Computed values

| crystal | system | functional | remark | annealed-surface reaction energy, separated reactants to adsorbed products [eV] |
|---|---|---|---|---|
| a-HfO2 with a surface OH coverage of 6.7 per nm² | reaction ZnEt2 → ZnEt* + Et* (ZnEt2 = diethylzinc), 1.19 nm² supercell | rev-vdW-DF2//r2SCAN+rVV10 | not checked against measurements; one patch of a glass that a learned potential made | -0.30 |